First-principles data

DFT-HSE06 predicts that orthorhombic BaCu<sub>2</sub>S<sub>4</sub>Sn [I222, #23] (under 2 GPa) has a theoretical smallest direct gap of 1.979 eV. Experimentally, BaCu2S4Sn (trigonal, P31) at ambient pressure has a band gap of 1.96 eV. r2SCAN+rVV10 predicts that trigonal HfS<sub>2</sub>Se<sub>4</sub>Zr<sub>2</sub> [P3m1, #156] has a theoretical smallest direct gap of 1.252 eV. MN15 predicts that tetragonal Si<sub>3</sub>Sn [P-4m2, #115] has a theoretical smallest direct gap of 1.826 eV. r2SCAN-L predicts that Mg2CuInS4 [I-42m] has a theoretical smallest direct gap of 1.365 eV.